Calculated properties

Crystal & Space group & Theory & Result \\
\hline
LuNiSiN & P4/nmm & rSCAN & electronic DOS in a window of about ±0.2 eV centered on the Fermi energy 0.328 states/eV per atom \\
PbCaTe2 & P4/mmm, tetragonal & DFT-LDA & volume 31.6 Å3/atom \\
Al5NP3Sb & Cm, monoclinic & SevenNet-l3i5 (machine-learned potential) & volume 19.6 Å3/atom \\
TiTa4N5 & P-6m2, hexagonal & PBEsol+DMFT & long-time d-shell moment in the paramagnet (maximum over sites) 0.238 μB; highest instantaneous on-site magnetic moment of the d electrons 1.427 μB; m*/m_band 1.209 \\